Simulation summary

According to r2SCAN+rVV10, orthorhombic FeIr$_5$ [#65] has a net magnetic moment μ of 0.00 Bohr magnetons per atom.
According to DFT-r2SCAN, orthorhombic Au$_3$AsSe$_4$ [#31] has a net magnetic moment μ of 0.00 Bohr magnetons per atom.
At the r2SCAN+rVV10 level, monoclinic OsSbS [#14] shows a net magnetic moment μ of 0.00 Bohr magnetons per atom.
At the r2SCAN+U level, MnTi3V2(PO4)6 [R3] (remark: the magnetic order is undecided) shows a net magnetic moment μ of 0.03 Bohr magnetons per atom.
According to r2SCAN+rVV10, tetragonal Pb$_5$ZrTi$_4$O$_{15}$ [#75] has a net magnetic moment μ of 0.00 Bohr magnetons per atom.
At the DFT-r2SCAN level, orthorhombic Hf$_2$GaSi [#38] shows a net magnetic moment μ of 0.00 Bohr magnetons per atom.
At the DFT-r2SCAN level, AgCu2AsS4 [I-42m] shows a net magnetic moment μ of 0.00 Bohr magnetons per atom.
At the DFT-r2SCAN level, YNiSi3 [Cmmm] shows a net magnetic moment μ of 0.00 Bohr magnetons per atom.
According to r2SCAN+rVV10, monoclinic AgSbTe [#12] has a net magnetic moment μ of 0.00 Bohr magnetons per atom.
At the DFT-r2SCAN level, monoclinic Pd$_2$V$_8$O$_{15}$ [#15] shows a net magnetic moment μ of 0.72 Bohr magnetons per atom.
According to DFT-r2SCAN, monoclinic Sc$_5$GeS$_5$ [#12] has a net magnetic moment μ of 0.00 Bohr magnetons per atom.
At the r2SCAN+rVV10 level, orthorhombic CsYBeTe$_3$ [#63] shows a net magnetic moment μ of 0.00 Bohr magnetons per atom.
At the DFT-r2SCAN level, monoclinic SrCoRuO$_5$ [#15] shows a net magnetic moment μ of 0.12 Bohr magnetons per atom.
At the DFT-r2SCAN level, B27-TiB shows a net magnetic moment μ of 0.00 Bohr magnetons per atom.
According to DFT-r2SCAN, HgPo [Fm-3m] has a net magnetic moment μ of 0.00 Bohr magnetons per atom.
According to DFT-HSE06, cubic In$_4$Sb$_3$P [#215] has a net magnetic moment μ of 0.00 Bohr magnetons per atom.
At the r2SCAN+rVV10 level, hexagonal SrAuP [#194] shows a net magnetic moment μ of 0.00 Bohr magnetons per atom.
According to r2SCAN+U, perovskite CaMoO$_3$ has a net magnetic moment μ of 0.00 Bohr magnetons per atom.
At the r2SCAN+rVV10 level, orthorhombic GaSbTe [#62] shows a net magnetic moment μ of 0.00 Bohr magnetons per atom.
At the DFT-r2SCAN level, NbMnP [Pnma] shows a net magnetic moment μ of 0.00 Bohr magnetons per atom.
According to DFT-r2SCAN, tetragonal Ba$_2$HBr$_2$F [#129] has a net magnetic moment μ of 0.00 Bohr magnetons per atom.
According to DFT-r2SCAN, tetragonal GdTe$_2$ [#129] (remark: the magnetic order is undecided) has a net magnetic moment μ of 0.00 Bohr magnetons per atom.
At the DFT-r2SCAN level, monoclinic Mn$_2$TiSe$_4$ [#8] shows a net magnetic moment μ of 0.00 Bohr magnetons per atom.
According to r2SCAN+U, rhombohedral In$_3$VO$_6$ [#146] has a net magnetic moment μ of 0.00 Bohr magnetons per atom.
At the DFT-r2SCAN level, orthorhombic ZrTi$_3$N$_4$ [#65] shows a net magnetic moment μ of 0.00 Bohr magnetons per atom.
At the DFT-r2SCAN level, monoclinic CaLaNiFeO$_6$ [#7] shows a net magnetic moment μ of 0.50 Bohr magnetons per atom.
According to DFT-r2SCAN, CuMn2O4 [I41/amd] has a net magnetic moment μ of 0.00 Bohr magnetons per atom.
At the DFT-r2SCAN level, orthorhombic Hf$_3$Nb$_2$B$_6$ [#65] shows a net magnetic moment μ of 0.00 Bohr magnetons per atom.
According to r2SCAN+rVV10, monoclinic Tb$_4$AlTe$_3$ [#13] (remark: 4f moments left out) has a net magnetic moment μ of 0.00 Bohr magnetons per atom.
According to r2SCAN+rVV10, monoclinic AgCuGa$_2$Te$_2$Se$_2$ [#5] has a net magnetic moment μ of 0.00 Bohr magnetons per atom.
At the DFT-HSE06 level, Ra2CuSeO6 [I4/mmm] shows a net magnetic moment μ of 0.00 Bohr magnetons per atom.
According to DFT-r2SCAN, GdAuTe2 [P-421m] (remark: the magnetic order is undecided) has a net magnetic moment μ of 0.00 Bohr magnetons per atom.